Simulation summary

With DFT (HSE06), we obtain for tetragonal Ni2MgO4 [I41/amd, No. 141] (start: HSE06) a band gap of the HSE06 run from which G0W0 starts of 1.80 eV.